Formula & Symmetry & System & Functional & Remark & Result \\
\hline
2H-niobium disulphide & - & Sb-on-Nb substitution, sublattice concentration 1/8 & optB86b-vdW & - & near-Fermi-level density of states (DOS, window half-width ≈ 0.4 eV) 0.610 states/eV per atom \\
CaHfCu4Al2 & P-6m2 & neutral Hf vacancy, 32-atom cell, from the pure elements & GAM & doubtful: it includes the strain energy of another functional's geometry & E_f 3.4 eV \\
ordered In0.5Al0.5P0.5Sb0.5 & R3m & Ge-on-In substitution (next to 4 Sb), sublattice concentration 1/8 & DFT (r2SCAN) & - & lattice constant a 4.196 Å; c 42.33 Å; mean distance between the dopant and its 4 nearest neighbours 2.671 Å; ΔV/V (per-atom volumes) -1.696 % \\
La3Y5S8 & R-3m & neutral S vacancy (next to 2 La and 4 Y), 32-atom supercell & hybrid DFT (HSE06) & - & near-Fermi-level density of states (DOS, window half-width ≈ 0.4 eV) 0.401 states/eV per atom \\
ordered Hf0.5Ti0.5PtSe4 & C2 & 2D sheet, 2-layer stack & TASK & doubtful: the k-points may have missed a band edge, or a crossing of bands & EA 4.6 eV \\
LiBaSr3B3N6 & R-3m & - & hybrid DFT (HSE06) & - & E_f -1.1 eV atom⁻¹ \\
Pb3GeSi4C4Sn4 & C2 & - & DFT (r2SCAN) & - & volume 20 Å3/atom \\
Hf3RhS6 & R-3 & - & DFT (r2SCAN) & - & lattice constant a 6.198 Å; c 17.55 Å; crystallographic density Dx 7.088 g/cm^3; average nearest-neighbor distance 2.497 Å; shortest interatomic contact 2.482 Å \\
NaHoS2(10-10) slab & R-3m & 4.5 Å thick film & DFT (r2SCAN) & not the ground state; doubtful: the cell isn't fully relaxed & E_surf 0.9 J/m2 \\
PdPt3Ni6 & Pm & - & hybrid DFT (HSE06) & - & calculated VBM–CBM gap 0.0 eV \\
Sc5RhGa4 & P4/mmm & (110) surface, 7.0 Å film & hybrid DFT (HSE06) & doubtful: it includes the strain energy of another functional's geometry & E_surf 1.3 J/m2 \\
Tl2CdGeS4 & I-42m & (001) surface, 9.7 Å film & hybrid DFT (HSE06) & - & EA 5.5 eV \\
RuIrCu2Al8 & P422 & Ag substituting for Cu (next to 8 Al and 2 Ru), 1 in 8 & MS1 & - & near-Fermi-level density of states (DOS, window half-width ≈ 0.4 eV) 0.431 states/eV per atom \\
NbTa8 & I4/mmm & - & MACE-MPA-0 (machine-learned potential) & - & G_VRH 31.80 GPa; Young's modulus (Voigt–Reuss–Hill average) 90.50 GPa; elastic stiffness c11 239.0 GPa; elastic stiffness c12 175.4 GPa; elastic stiffness c13 174.7 GPa; elastic stiffness c33 236.5 GPa \\
BaAgZn2Pb & Imm2 & - & DFT (PBEsol) & - & volume 24 Å3/atom \\
ZrTi2Sn2Se10 & - & neutral Se vacancy (next to 1 Sn and 2 Ti) in a sheet, 30-atom supercell & DFT (LDA) & doubtful & vacuum work function 5.4 eV \\